DFT results

We ran r²SCAN on the (110) surface of NH4At in P-43m (12.3 Å film) and found that its valence band maximum below the vacuum level is 5.13 eV.
We ran r2SCAN+rVV10 on a substitutional B impurity at the Cu site in SrCu2O2 (strontium copper oxide) in I4_1/amd (12.5% B substitution) and found that its calculated largest energy gap near the Fermi level is 1.437 eV and its calculated highest occupied to lowest unoccupied eigenvalue gap is 1.437 eV. When undoped SrCu2O2 (tetragonal, I41/amd) is measured, the band gap is 3.3 eV (direct).
We ran MS0 on the (100) facet of YScInN3 (yttrium scandium indium nitride) in P4/nmm (9.9 Å thick) and found that its calculated minimum direct band gap is 0.759 eV.
When Co2ZrSi2 (cobalt zirconium silicide) in I4/mmm is calculated with WC, the density of states within about 0.4 eV of the Fermi energy is 0.581 states/eV per atom.